When AlGa2N2As [P3m1] is calculated with HSE06, the incompressibility is 126 GPa.

We ran HSE06 on Na2Li2CaP2 [R-3m] (on the lattice of Na2Li2SrP2) and found that its computed band gap is 1.73 eV.

We ran r²SCAN on Cd2KCsP2 [P-3m1] and found that its effective mass of electrons is 0.08 m_0.

When Cu3P [P6_322] is calculated with SG4, the DOS within ~0.2 eV of EF is 0.371 states/eV per atom.